Calculated properties

We ran r2SCAN on La$_{2}$ThB$_{2}$N$_{4}$ (Immm) and found that its calculated E$_{gap}$ is 0.00 eV.
Experimentally, YMoB4 (Pbam) has a band gap of 0.28 eV (resistivity vs temperature). When YMoB$_{4}$ (Pbam) is calculated with evGW0, the calculated E$_{gap}$ is 0.40 eV.
When SrC$_{4}$O$_{4}$ (I4/mcm) is calculated with r2SCAN, the volume is 12.4 Å³ per atom.
We ran r2SCAN+rVV10 on GaVF$_{6}$ (R-3) and found that its formation energy is -3.13 eV/atom.
When Lu2Co2Zn (Cmmm) is calculated with r2SCAN+DMFT at 600 K with a fixed double counting, paramagnetic, with an assumed rate for phonons (remark: with mostly assumed scattering), the DMFT-calculated specific electrical resistance at 600 K is 52.1 μΩ-cm and the paramagnetic DMFT Seebeck coefficient at 600 K is -21 μV K⁻¹.
We ran r2SCAN on Tb$_{2}$MgS$_{4}$ (Fd-3m) (remark: 4f moments left out) and found that its net magnetization is 0.00 Bohr magnetons per atom.
We ran r2SCAN on BaSeF (C2/m) and found that its net magnetization is 0.00 Bohr magnetons per atom.
When triclinic Au2ThF8 (#2) is calculated with Boltzmann equation in r2SCAN+rVV10, the r2SCAN BTE coherent share of κ$_{lat}$ at 300 K is 9.43 %, the ratio of largest to smallest principal lattice thermal conductivity at 300 K from the phonon Boltzmann equation at the r²SCAN level is 3.64, the worst-direction phonon thermal conductivity k$_{ph}$ at 300 K (Boltzmann transport, r2SCAN) is 1.19 W m⁻¹ K⁻¹, the mean phonon Γ/ω at 300 K (r2SCAN BTE) is 3.48 % and the average κ$_{lat}$ (r2SCAN+vdW, 300 K) is 2.53 W m⁻¹ K⁻¹.
We ran r2SCAN on the (110) surface of half-Heusler ScAuSn (F-43m) and found that its surface energy γ is 1.44 J m⁻².
We ran r2SCAN on Y2Ir2In (P4/mbm) and found that its net magnetization is 0.00 Bohr magnetons per atom.
When ordered Hf$_{0.25}$Ti$_{0.75}$ (P6$_{3}$/mmc) is calculated with r2SCAN, the volume is 18.6 Å³ per atom.
We ran r2SCAN on WMo$_{5}$ (Cmmm) and found that its net magnetization is 0.00 Bohr magnetons per atom.
We ran r2SCAN on HgCr$_{2}$O$_{4}$ (Fd-3m) and found that its calculated E$_{gap}$ is 0.76 eV.
When Ba3Co(CN)3 (P63/m) (temperature: 300) is calculated with HSE06, the κ$_{ph}$ at 300 K along the most thermally conductive direction, from the BTE at the HSE06 level is 3.41 W m⁻¹ K⁻¹, the isotopically pure mean κ$_{L}$ at 300 K (HSE06, BTE) is 2.33 W m⁻¹ K⁻¹, the Γ$_{4ph}$/Γ$_{total}$ of heat-carrying modes (300 K, BTE, HSE06) is 19.0 %, the phonon mean free path at 50% cumulative lattice thermal conductivity at 300 K (BTE, HSE06) is 32.6 nm, the lattice thermal conductivity κ$_{a}$ at 300 K (Boltzmann transport, HSE06 hybrid functional) is 1.78 W m⁻¹ K⁻¹ and the b-axis lattice thermal conductivity at 300 K (HSE06, phonon BTE) is 1.78 W m⁻¹ K⁻¹.
When TlIn$_{5}$S$_{7}$ (P2$_{1}$/m) is calculated with strained cells' stresses (r2SCAN+rVV10), the longitudinal modulus M passed to AMSET is 82 GPa.
When Ca$_{2}$NiWO$_{6}$ (P2$_{1}$/c) is calculated with Boltzmann equation in r2SCAN+U (remark: without scattering by spins), the κ$_{lat}$ anisotropy ratio (max/min) at 300 K from BTE calculations using r2SCAN with a Hubbard U correction is 1.20, the lattice thermal conductivity along the least conductive direction at 300 K (BTE, r2SCAN+U) is 4.68 W m⁻¹ K⁻¹, the average lattice thermal conductivity at 300 K from the Boltzmann transport equation with r2SCAN+U is 5.10 W m⁻¹ K⁻¹ and the average κ$_{lat}$ (r2SCAN+U, 300 K, grain size 50 nm) is 3.2 W m⁻¹ K⁻¹.
We ran r2SCAN on Er$_{4}$HgS$_{2}$ (Cmcm) and found that its volume is 23.6 Å³ per atom.
We ran the Bethe-Salpeter equation (on r2SCAN's bands) on Bi$_{3}$SbO$_{7}$ (P-1) (gap: HSE06) and found that its BSE binding energy of the lowest singlet exciton is 0.332 eV, its splitting between the lowest singlet and the lowest bright exciton is 208 meV, its E(first non-dark singlet) − E(S$_{1}$) is 56 meV, its total oscillator strength f$_{tot}$ of the first bright exciton is 0.19 per nm³, its lowest bright exciton oscillator strength for optimally polarised light is 0.6 per nm³ and its exciton singlet–triplet splitting is 81.9 meV.
We ran r2SCAN+rVV10 on Ba$_{2}$Ni$_{2}$Cu(0001) (R-3m) and found that its surface energy γ is 0.32 J m⁻².
When BiRhTe (P2$_{1}$3) (temperature: 600, carriers: electrons, doping: 19) is calculated with phonons at Γ and the response to a field (r2SCAN+rVV10), the ε$_{s}$ (AMSET input) is 40.7 and the effective polar optical phonon energy ħω_po is 20 meV.
We ran r2SCAN on Ti$_{3}$SnN(011) (Cmcm) and found that its workfunction is 3.75 eV.
We ran r2SCAN, quasi-harmonic to first order on TiNb$_{2}$C$_{3}$ (C2/m) and found that its r²SCAN orientation-averaged coefficient of linear thermal expansion at 300 K is 6.3 ×10⁻⁶ K⁻¹, its mean linear CTE (300–1000 K, r2SCAN) is 7.57 ×10⁻⁶ K⁻¹, its r2SCAN Grüneisen parameter γ at 300 K is 1.95 and its r2SCAN thermal pressure coefficient at 300 K is 5.44 MPa/K.
When Mg$_{2}$MnGa$_{3}$ (R-3m) is calculated with r2SCAN, the compression modulus is 67 GPa.
We ran r2SCAN on UHf$_{4}$N$_{6}$ (Cmcm) and found that its ρ$_{calc}$ is 12.58 g/cm³, its energy above the lowest-energy combination of other phases is 13 meV/atom, its cohesive energy of the solid is 7.30 eV/atom and its density of states at the Fermi level is 0.25 per eV per atom.
We ran perturbation theory (r2SCAN) on Al2Ge2O7 (C2/c) and found that its high-frequency dielectric constant ε$_{∞}$ used in the AMSET calculation is 3.0.
When PbPd$_{2}$O$_{4}$ (I4$_{1}$/a) is calculated with PBEsol, the calculated E$_{gap}$ is 0.00 eV.
When CuZn$_{2}$AlTe$_{4}$ (I-42m) is calculated with HSE06, the calculated minimum vertical gap between the valence and conduction bands is 2.15 eV, the ρ$_{calc}$ is 5.36 g/cm³ and the energy above the lowest-energy combination of other phases is 1 meV/atom.
When Cu$_{2}$MgGeSe$_{4}$ (I-42m) is calculated with r2SCAN+rVV10, the calculated E$_{gap}$ is 0.49 eV.
We ran r2SCAN on CuIn$_{3}$Se$_{5}$ (C222$_{1}$) and found that its volume is 27.2 Å³ per atom.
We ran an optimally tuned hybrid with spin-orbit coupling on chalcopyrite BeGeAs$_{2}$ and found that its calculated E$_{gap}$ is 1.24 eV.
When GeSb4Se4 (P-3m1) is calculated with r2SCAN+rVV10, the net magnetization is 0.00 Bohr magnetons per atom.
When Fe$_{11}$Co$_{5}$(201) (P4/mmm) is calculated with r2SCAN, the surface energy γ is 2.84 J m⁻².